1. tetragonal barium metaniobate [P4/mmm, #123]: MACE-MPA-0 (machine-learned potential) lowest optical-branch frequency at the BZ center (negative for an imaginary mode) -186.1 1/cm
2. tetragonal Ti2CO2 [I-4m2, #119]: DFT (PBEsol) lowest optical-branch frequency at the BZ center (negative for an imaginary mode) 165.9 1/cm
3. LaZn3PAs2 [P-6m2]: PET-MAD-S 1.6 (machine-learned potential) lowest optical-branch frequency at the BZ center (negative for an imaginary mode) 37.87 1/cm
4. tetragonal BaSnO2Se [P4/mmm, #123]: MACE-MPA-0 (machine-learned potential) lowest optical-branch frequency at the BZ center (negative for an imaginary mode) -110.5 1/cm